Simulation summary

formula, symmetry, system, theory, spin magnetic moment in the 0 charge state [μB], spin magnetic moment in the -2 charge state [μB]
monoclinic HfO2, P21/c, Lu on Hf's site next to Sc on Hf's site, HSE06, 0, 0